Calculated properties

clean W(110), (cyclopentadienyl)tris(dimethylamido)hafnium adsorbed on a full inhibitor layer of octylphosphonic acid (bound by OctPO3H2 → PC8H18O3* + ½ H2; 5.4 per nm²), less one molecule per cell,, cell footprint 1.48 nm²
functional: r²SCAN+rVV10
remark: not checked against measurements; the reference layer relaxed to a lower form
molecular adsorption energy (negative if bound): -0.68 eV

amorphous SiO₂ film surface with an areal OH density of 4.1/nm², HfI4 adsorbed on a full inhibitor layer of (dimethylamino)trimethylsilane (bound by SiMe3(NMe2) + H* → SiC3H9* + C2H7N; 2.8 per nm²), less one molecule per cell,, cell footprint 1.45 nm²
functional: ωB97M-V//r²SCAN+rVV10
remark: not checked against measurements; one patch of a glass that a learned potential made; the slab has a lower form
molecular adsorption energy (negative if bound): -0.97 eV

clean Mo(110), MoO2Cl2 adsorbed on a full inhibitor layer of hexafluoroacetylacetone (enol) (bound by Hhfac → C5HO2F6* + ½ H2; 2.6 per nm²), cell footprint 1.54 nm²
functional: optB88-vdW//r²SCAN+rVV10
remark: not checked against measurements; it binds more strongly between the inhibitors
molecular adsorption energy (negative if bound): -0.45 eV

clean Ru(0001), tris(dimethylamino)silane adsorbed, cell footprint 1.01 nm²
functional: r²SCAN+rVV10
molecular adsorption energy (negative if bound): -2.13 eV

β-Si₃N₄(0001) with 6.0 × 10¹⁴ cm⁻² OH and 6.0 × 10¹⁴ cm⁻² NH, tetraisopropoxohafnium adsorbed, cell footprint 1.50 nm²
functional: rev-vdW-DF2//r²SCAN+rVV10
remark: not checked against measurements; the slab has a lower form
molecular adsorption energy (negative if bound): -1.41 eV

clean (001) surface of C54-TiSi₂, MoO2Cl2 adsorbed on a full inhibitor layer of aniline (bound by aniline → C6H6N* + H*; 4.5 per nm²), less one molecule per cell,, cell footprint 1.57 nm²
functional: optB88-vdW//r²SCAN+rVV10
remark: not checked against measurements; the slab has a lower form
molecular adsorption energy (negative if bound): -1.26 eV

amorphous Ta2O5 with 4.7 OH per nm², bis(ethylcyclopentadienyl)ruthenium adsorbed on a full inhibitor layer of bis(dimethylamino)dimethylsilane (bound by SiMe2(NMe2)2 + H* → SiC4H12N* + C2H7N; 3.1 per nm²), 1.27 nm² cell
functional: optB88-vdW//r²SCAN+rVV10
remark: not checked against measurements; one patch of a glass that a learned potential made; the slab has a lower form
molecular adsorption energy (negative if bound): -0.81 eV

amorphous HfO2 with 6.7 OH per nm², tetrakis(tert-butoxo)hafnium adsorbed on a full inhibitor layer of butanethiol (bound by BuSH + OH* → C4H9S* + H2O; 3.3 per nm²), 1.19 nm² cell
functional: optB88-vdW//r²SCAN+rVV10
remark: not checked against measurements; crowded by its periodic images; one patch of a glass that a learned potential made
molecular adsorption energy (negative if bound): -1.52 eV

clean Cu(111), methoxytrimethylsilane adsorbed, cell footprint 0.88 nm²
functional: r²SCAN+rVV10
molecular adsorption energy (negative if bound): -0.69 eV

clean TiN(100) surface, HfCl4 adsorbed on a full inhibitor layer of butanal (bound by butanal → C4H7O* + ½ H2; 5.6 per nm²), cell footprint 1.78 nm²
functional: optB88-vdW//r²SCAN+rVV10
remark: not checked against measurements
molecular adsorption energy (negative if bound): -0.58 eV

amorphous WO3 with 4.1 OH per nm² (a model of tungsten's native oxide), Mo(C6H6)2 adsorbed, 1.46 nm² cell
functional: rev-vdW-DF2//r²SCAN+rVV10
remark: not checked against measurements; a structure isn't fully relaxed; an electron probably moves on adsorption; may be too low, as electrons probably enter the slab's coarsely sampled conduction band; one patch of a glass that a learned potential made; the adsorbed molecule is an ion
molecular adsorption energy (negative if bound): -1.26 eV

amorphous Al2O3 with 7.2 OH per nm², dicarbonyl(methylcyclopentadienyl)(nitrosyl)molybdenum adsorbed on a full inhibitor layer of aniline (bound by aniline + OH* → C6H6N* + H2O; 4.5 per nm²), 1.11 nm² cell
functional: ωB97M-V//r²SCAN+rVV10
remark: not checked against measurements; one patch of a glass that a learned potential made; the slab has a lower form
molecular adsorption energy (negative if bound): -0.67 eV